First-principles data

Formula & Space group & Functional & Mean distance from Rb to its 11 nearest neighbours [Å] \\
\hline
monoclinic Rb$_{2}$SiF$_{2}$Cl$_{4}$ & C2/m & r²SCAN & 3.403 \\